| crystal | space group | case | method | work function [eV] |
|---|---|---|---|---|
| In2Pt | No. 225 | (110) surface plane | GGA-PBE | 4.31 |
| PdCaH2 | No. 123 | (101) surface plane | r²SCAN | 3.06 |